Calculated properties

Within PBEsol ΔSCF on r2SCAN geometries, an Ag-on-Zr substitution (AgZr) in monoclinic zirconium oxide (charge -3, atom: Zr with 7 O at 1.93 to 2.33 Å, 3.9 Å from the defect) (remark: such values missed their lab check, which had only other elements) is found to have a core-level Zr 3d binding-energy shift (relative to the perfect crystal) of -0.86 eV.